Cs₂PoBrCl₅ (I4mm); DFT (LDA) (remark: doubtful: it includes the strain energy of another functional's geometry); mixing energy relative to Cs₂PoBr₆ and Cs₂PoCl₆ in the Fm-3m structure: 3.639 meV per atom